Simulation summary

Ga11O15N in P1 by DFT (r2SCAN) → largest principal value of the r2SCAN BTE lattice thermal conductivity tensor at 300 K 14.33 W/mK
thortveitite-type erbium disilicate by r2SCAN, from the elastic constants → polycrystalline longitudinal sound velocity 6.44 km s⁻¹, v_t (polycrystal) 3.36 km s⁻¹, θ_D from the elastic constants C_ij 469 K
PdTe4 in Pmna by r2SCAN+rVV10 → magnetization M 0.00 Bohr magnetons per atom
Al2Te4O11 in P1 by hybrid DFT (HSE06) → calculated electronic band gap 5.04 eV